Task: estimate the DFT-PBEsol result for the band of the antisymmetric Mo-C stretch of C bonded to Mo and O (3 modes per cell) at the reacting site after the step Mo(CO)6 → Mo(CO)5* + CO on β-Si3N4(0001) covered with NH2 (6.0 nm⁻²) and NH (6.0 nm⁻²) (computational cell 1.5 nm² in area) (remark: not checked against measurements; the product may have lower forms; less sure, as it couples to atoms that were held).
Answer: infrared intensity (per cell, field normal to the surface) 0.8 km/mol

Task: estimate the harmonic transition-state theory on r2SCAN+rVV10//rev-vdW-DF2 result for the reaction Ni(CH2CHCH2)(Cp)* → Ni(Cp)* + CH2CHCH2* on Ni/Si-terminated NiSi(111) precovered with 1.7 CH2CHCH2 per nm² (slab area 1.16 × 10⁻¹⁴ cm² per cell) (remark: the same calculation in rev-vdW-DF2 missed its lab check on clean surfaces' barriers; only an estimate, as no saddle converged; may be too fast, as any rise to the separated fragments isn't counted).
Answer: log10 of the forward rate constant in s⁻¹ (200 °C) 8.5, log10 of the forward rate constant in s⁻¹ (300 °C) 9.3, log10 of the forward rate constant in s⁻¹ (400 °C) 9.9 and log10 of the reaction probability per collision from the gas (300 °C, if the layer doesn't block it) 0.0

Q: What does ωB97M-V/SMD//B3LYP-D4 give for the bond-cleaving attack of HF, accompanied by H3PO4, on the Si–N bond of the Si3N4 cluster model Si(NH2)3-NH2 in water (3 additional explicit water molecules, 1 M preassociated etchant, associative pathway) (remark: this method missed its lab check; another of the molecules may react from a side branch more easily; ωB97M-V's Si-N barriers are far below those from measured etch rates)?
A: The Gibbs energy barrier at 25 °C (largest rise from the reactants or any minimum reached first, even off the path) is 40.2 kJ/mol and the log10 of the Eyring rate per bond in s⁻¹ (25 °C, 1 mol/L of preassociated etchant) is 5.8.

Task: estimate the result of a mean-field microkinetic model on rev-vdW-DF2 (worse than guessing on published processes) for thermal ALD of ZrSi2 on Si-terminated ZrSi2(021) (axes c < a < b) from ZrI4, then SiH4, then H2 (doses: 10 Pa for 2 s then 100 Pa for 10 s then 100 Pa for 10 s, with 5 s purges) (remark: this model missed its lab check; some by-products' volatility is assumed).
Answer: lowest temperature of the ALD window (scanned from 50 to 400 °C) 300 °C and highest temperature of the ALD window (scanned from 50 to 400 °C) 400 °C

Task: estimate the rev-vdW-DF2 result for CH2CHCH2 adsorbed on Si-terminated NiSi2(111) precovered with 15.6 Ni per nm² (1.15 nm² cell).
Answer: shortest bond from adsorbate C to surface Ni 2.01 Å, longest C-H bond length within the adsorbate 1.10 Å and longest C-C bond length within the adsorbate 1.46 Å

Task: estimate the RPBE result for N diffusion along the Σ11 (113)[1-10] symmetric tilt grain boundary in fcc Ag (remark: the same calculation in r2SCAN missed its lab check).
Answer: energy of the substitutional N above the most stable state of N there 0.49 eV and energy of the interstitial N above the most stable state of N there 0.00 eV

Q: What does ωB97M-V/C-PCM//B3LYP-D4 give for Si–Ge bond oxidation by peracetic acid in water (Si(OH)F2–GeH3 cluster model of SiGe) (reactants plus 3 explicit H2O, etchant conc. 1 M, multistep oxidative route) (remark: this method missed its lab check; ωB97M-V's barriers for Ge and SiGe are far above those from measured etch rates)?
A: The Gibbs energy barrier at 25 °C (largest rise from the reactants or any minimum reached first) is 70.9 kJ/mol and the log10 of the Eyring rate per bond in s⁻¹ (25 °C, 1 mol/L of etchant) is 0.4.

Q: What does rev-vdW-DF2 on r2SCAN+rVV10 geometries give for the reaction Si-CH3 + H2S → Si-SH + CH4 of one molecule with one Si-CH3 bond in porous carbon-doped oxide (SiCOH) with a methyl-to-silicon ratio of 2:3 (Si27C18O45H54 supercell) (for one 1.84 Å Si–C bond selected for low product energy, attacked Si coordinated by 3 O and 1 C, leaving C by 3 H and 1 Si, at 109°, 111° and 113° to the breaking bond) (remark: the same calculation in r2SCAN+rVV10 missed its lab check on reaction energies; the glass is a bond-switching model)?
A: The reaction energy (from the free gas and the empty glass, with the by-product removed to the gas, negative if favourable) is -0.68 eV.

Q: What does rev-vdW-DF2 give for an ordered monolayer of the alcohol C18H38O (R-OH → RO* + ½ H2, R = octadecyl) on Pt(111) (clean surface) (5 × 10¹⁴ molecules/cm², 1 per cell) (remark: not checked against measurements)?
A: The reaction energy per molecule (from the uncoated surface and the gas, negative if favourable) is -1.02 eV, the reaction energy per area (from the uncoated surface and the gas, negative if favourable) is -5.1 eV/nm² and the work function of the uncoated surface is 5.99 eV.

Task: estimate the r2SCAN on HSE06 geometries result for the (Be_Ga–Al_Ga) defect complex in wurtzite GaN (space group #186) (charge 0, spin 1/2, about Cs symmetry, nucleus: N with 1 Al at 1.89 Å and 2 Ga at 1.94 Å, with the most spin).
Answer: quadrupole coupling eQVzz/h of ¹⁴N 4.33 MHz and net spin on the atom (in its Voronoi cell) 0.735 electrons

Q: What does PBEsol ΔSCF on HSE06 geometries give for an O atom (bonded to 2 Ga at 1.88 to 2.06 Å, 1 In at 2.22 Å and 1 Zn at 2.29 Å; 4.7 Å from the defect's centre; 1.6 Å into the amorphous InGaZnO4 from the interface) at a Ga vacancy with added 2 H (charge -1; 4.0 Å into the amorphous InGaZnO4 from the interface) in a stack of all-amorphous HfO2-on-InGaZnO4 stack (remark: atoms' shifts narrowly missed their lab check; one small model of the interface; includes a wider rearrangement of the stack; the passivant doesn't stay bonded at the defect)?
A: The core-level O 1s binding-energy shift (relative to the mean line inside the amorphous InGaZnO4 without the defect) is -0.05 eV, the initial-state part of the O 1s shift (relative to the mean line inside the amorphous InGaZnO4 without the defect) is 0.03 eV and the final-state (screening) part of the O 1s shift (relative to the mean line inside the amorphous InGaZnO4 without the defect) is -0.08 eV.

Task: estimate the DFT-HSE06 result for the (O_i–Zr_Si) defect complex in quartz (SiO2) (space group #154) (minimum-energy configuration at every charge state) (remark: depends on the cell's size; not checked against measurements).
Answer: lowest principal value of the elastic dipole (positive if it expands the crystal) (charge -2, Fermi level at the valence band top) 0.1 eV, middle principal value of the elastic dipole (positive if it expands the crystal) (charge -2, Fermi level at the valence band top) 9.0 eV and highest principal value of the elastic dipole (positive if it expands the crystal) (charge -2, Fermi level at the valence band top) 17.0 eV

Q: What does r2SCAN+rVV10//rev-vdW-DF2 give for the reaction C2H5* → CH3CH* + H* on Rh(100) (remark: not checked against measurements)?
A: The reaction energy (each species adsorbed separately) is -0.42 eV.

Task: estimate the rev-vdW-DF2 result for CHCHCHC* → CHCHCC* + H*, Al/Cu-terminated η2-CuAl(001), axes b < c < a.
Answer: C-H distance in the transition state (breaking bond) 1.75 Å, magnitude of the transition state's imaginary frequency (rigid slab) 840 cm-1, net Bader charge on the adsorbate in the transition state -3.12 e and zero-point correction to the forward barrier -0.20 eV

Task: estimate the DFT-r2SCAN result for N on O's site near the interface of SiO2 on the polar faces of Al0.25Ga0.75N (1.2 Å into the amorphous SiO2 from interface 2, the N face, (000-1), of Al0.25Ga0.75N against SiO2, at a site bonded to 2 Si, Fermi level at the VBM of Al0.25Ga0.75N, against N2 molecules and O2 molecules) (remark: one site in one model; includes a wider rearrangement of the stack; not converged with the cell's size; not checked against measurements).
Answer: formation energy (charge +2) 2.02 eV and formation energy (charge +1) 2.12 eV

Task: estimate the RPBE ΔSCF on r2SCAN+rVV10 geometries result for a Ti atom (in I3Ti; bonded to 3 I, and to 4 Mo of the surface) of reacted TiI4 (split into I3Ti (on Mo) and I (on Mo)) on bare Mo(110) (coverage 0.89 per nm²) (remark: its lab check passed, but had no case like this; its calibration, in a metal, may not carry over; other products may be lower; less sure for a transition metal in a compound).
Answer: core-level Ti 2p3/2 binding energy (from the Fermi level, calibrated to one measured line) 453.73 eV

Q: What does HSE06 on r2SCAN geometries give for a metal with a share of the trapped electrons at interstitial H (charge -1; with two electrons trapped on metals) in amorphous mixed oxide of indium, gallium and zinc in the atomic proportions 1:1:2 (remark: such values missed their lab check, which had only other elements; a learned potential made the glass; most sites may ionize in a larger cell; some sites aren't minima in HSE06; most sites include a lasting rearrangement of the glass; most sites are probably less stable than at charge +1)?
A: The size of the quadrupole coupling C_Q of ¹¹⁵In (mean over 29 sites where that is In) is 300 MHz, the size of the quadrupole coupling C_Q of ¹¹⁵In (lowest of 29 sites where that is In) is 93 MHz, the size of the quadrupole coupling C_Q of ¹¹⁵In (highest of 29 sites where that is In) is 438 MHz, the scatter (1σ) of the size of the quadrupole coupling C_Q of ¹¹⁵In (over 29 sites where that is In) is 101 MHz, the size of the quadrupole coupling C_Q of ¹¹⁵In (mean over the 9 sites where it's bonded to 3 O) is 332 MHz and the size of the quadrupole coupling C_Q of ¹¹⁵In (mean over the 14 sites where it's bonded to 4 O) is 308 MHz.

Q: What does DFT-HSE06 give for the (H_i–Sc_Hf) defect complex in monoclinic HfO2 (space group #14) (minimum-energy configuration at every charge state) (remark: the supercell may bias an open shell's anisotropy; not checked against measurements)?
A: The change in formation energy at a hydrostatic volume change of -1.5% (charge +1, Fermi level at the valence band top) is 12 meV, the change in formation energy at a hydrostatic volume change of +1.5% (charge +1, Fermi level at the valence band top) is -35 meV, the change in formation energy at -2% biaxial strain in the (001) plane (charge +1, Fermi level at the valence band top) is 95 meV, the change in formation energy at +2% biaxial strain in the (001) plane (charge +1, Fermi level at the valence band top) is -145 meV, the change in formation energy at -1% strain under uniaxial stress along [100] (charge +1, Fermi level at the valence band top) is 12 meV and the change in formation energy at +1% strain under uniaxial stress along [100] (charge +1, Fermi level at the valence band top) is -22 meV.

Q: What does r2SCAN+rVV10 give for N-substituted m-phase Hf0.5Zr0.5O2 (P21/c) with an anion-site N fraction of 3.12% and a compensating O-vacancy fraction of 1.56% (Hf16Zr16O61N2 SQS supercell, one configuration, matched to the polar phase's (111) plane at +2% biaxial strain, own lowest-energy orientation) (remark: not checked against measurements)?
A: The mean static permittivity (at fixed strain) is 19.7, the static permittivity normal to the film (at fixed strain, with its long axis at about 55° to the film's normal, its twofold axis at about 55° to the film's normal and the normal within its obtuse angle) is 20.5, the mean optical permittivity is 4.94, the lowest principal static permittivity (at fixed strain) is 17.0, the middle principal static permittivity (at fixed strain) is 20.7 and the highest principal static permittivity (at fixed strain) is 21.3.

Task: estimate the DFT-r2SCAN result for a C_S center in Zn4SeS3 (space group #215) (ordered phase of the alloy).
Answer: Bader charge of the C atom (defect charge +3) -0.60 e, Bader charge of the C atom (defect charge 0) -1.03 e, Bader charge of the C atom (defect charge -1) -1.22 e and Bader charge of the C atom (defect charge -2) -1.39 e

Q: What does HSE06 ΔSCF on r2SCAN+rVV10 geometries give for a C atom (in C9H17N2O3Zr; bonded to 3 H and N; one of 3 alike) of the adsorbed product of the step O-Zr(C5H5)(NMe2)2* + O3 → O-Zr(C5H5)(NMe2)(NMeCH2-OOOH)* (earlier: ZrCp(NMe2)3 binds at O-H and loses NMe2 as HNMe2) on surface-hydroxylated m-ZrO2(-111) (4.5 OH_br/nm²) (θ = 0.75 nm⁻²) (remark: not checked against measurements; the product may have lower forms)?
A: The core-level C 1s binding-energy shift (relative to C bonded to 3 H and N in gaseous ZrCp(NMe2)3) is -0.83 eV.

Q: What does binary-encounter-Bethe (BEB) theory on G0W0 levels//ωB97X-D3(BJ) give for gaseous Zr(tBu)Cl3 (name: (tert-butyl)trichlorozirconium) (remark: not checked against measurements)?
A: The peak total electron-impact ionization cross section is 26.2 Å² and the electron energy at the peak of the ionization cross section is 70 eV.

Task: estimate the DFT-r2SCAN result for an O atom (bonded to 1 Ga and 2 Zn; 2.65 Å from the defect) at an O vacancy holding one H (charge +1; as H on metal; the missing O was bonded to 2 In and 2 Zn; nearest metals In at 1.9 Å, Zn at 2.0 Å, Zn at 2.2 Å, In at 3.0 Å and Ga at 3.0 Å) in amorphous mixed oxide of indium, gallium and zinc in the atomic proportions 1:1:4 (remark: not checked against measurements; a learned potential made the glass; without the cell's charged background, about 0.2 eV higher per unit of positive charge; with the core hole its sign may differ).
Answer: initial-state O 1s binding-energy shift (relative to its element's mean in the defect-free film) -0.01 eV and initial-state O 1s binding-energy shift (relative to the same atom without the defect) 0.22 eV

Q: What does PBEsol ΔSCF on r2SCAN+rVV10 geometries give for a Cl atom (in Cl4W; bonded to W, and to Cu of the surface; one of 4 alike) of the adsorbed product of the step WCl5 → WCl4* + Cl* on adsorbate-free Cu (100) facet (θ = 0.99 nm⁻²) (remark: its lab check passed, but had no case like this; may be in another magnetic state; the product may have lower forms)?
A: The core-level Cl 2p3/2 binding energy (from the Fermi level, calibrated to one measured line) is 198.58 eV.

Task: estimate the r2SCAN+rVV10 on r2SCAN geometries result for (0001) cleavage with Cd replacing Ru atoms at the fracture plane in Ru (space group #194) (Γ_Cd = 3.95 nm⁻² (1 per 4 primitive 2D cells), cell charge q = 0, cleaved between atomic planes spaced by 2.13 Å) (remark: not checked against measurements; r2SCAN probably overstates the clean faces' magnetism).
Answer: relaxed work of separation (both faces together) 5.04 J/m²

Task: estimate the rev-vdW-DF2 result for the reaction SiH3N(CH3)2* → N(CH3)2* + SiH3* on Si-terminated NbSi2(10-12) precovered with 3.9 N(CH3)2 per nm² (slab area 1.53 × 10⁻¹⁴ cm² per cell) (remark: this method missed its lab check on clean surfaces' barriers; an adsorbed state may be short-lived; the layer rearranges into a higher form than its reference, and a lower one may exist; the barrier may be far too high, as the top wasn't joined to the reactant; a lower path, on which other bonds change too, may exist; no saddle, as the path falls straight to the products).
Answer: energy of the proposed path's top above the adsorbed reactant 1.16 eV

Task: estimate the optB88-vdW//rev-vdW-DF2 result for HF adsorbed on Al-terminated Al3Ti(110) precovered with 15.0 F per nm² (1.4 nm² cell) (remark: the same calculation in rev-vdW-DF2 missed its lab check on clean surfaces; the surface itself rearranges; the layer rearranges into a lower form than its reference; may include a further rebuilding of the surface).
Answer: adsorption energy (negative if bound) -0.26 eV and change in adsorption energy from the clean surface (positive if weaker) 0.01 eV

Task: estimate the HSE06 ΔSCF result for an O atom (bonded to 1 H at 1.01 Å, 2 Hf at 2.27 to 2.33 Å and 1 In at 2.36 Å; bonded to the added H; 0.5 Å into the amorphous HfO2 from the interface) at an O vacancy with added 2 H (charge +4; at the interface) in a stack of all-amorphous HfO2-on-In3GaZn2O8 stack (remark: atoms' shifts narrowly missed their lab check; one small model of the interface; includes a wider rearrangement of the stack; the passivant doesn't stay bonded at the defect).
Answer: core-level O 1s binding-energy shift (relative to the same atom without the defect) 2.03 eV

Q: What does rev-vdW-DF2 give for the reaction Ni(dmap)2* → Ni(dmap)* + dmap* on Al/Ni-terminated NiAl(110) precovered with 4.9 C2H5 per nm² (1.64 nm² cell, dmap: 1-dimethylamino-2-propoxide) (remark: this method missed its lab check on clean surfaces' barriers; the layer rearranges into a higher form than its reference, and a lower one may exist; any barrier to entering the layer is left out; the saddle is mainly another motion than the bond's breaking; DFT didn't follow the whole path)?
A: The energy of the transition state relative to the gas-phase reactant is 0.28 eV.

Q: What does DFT-r2SCAN give for substitutional Ag on the Al sublattice at the Σ5 (310)/[001] STGB in θ-CuAl2 (solute at the Al site with the most free volume, 1 atom per 0.91 nm²) (remark: not checked against measurements)?
A: The segregation energy from a substitutional site in bulk CuAl2 (negative if bound) is -0.49 eV.

Task: estimate the HSE06-D3(BJ)//r2SCAN+rVV10 result for the etch step *OH + *OH → *O + H2O(g) (H2O forming from OH and a neighbouring OH; once the site has reacted with 2 HCl) on clean TiO2(110) (rutile) (periodic surface cell, 1.15 nm² in area) (remark: not checked against measurements; a better way to the gas may need less; sensitive to the slab's thickness).
Answer: desorption energy of the gaseous product 1.66 eV

Q: What does r2SCAN with semicore states give for an O atom (bonded to 4 In at 2.07 to 2.25 Å) in a-In-Zn-O (cation ratio In:Zn = 2:1) (no defects, quench #4) (remark: such values missed their lab check; a learned potential made the glass)?
A: The quadrupole coupling C_Q of ¹⁷O is 0.50 MHz.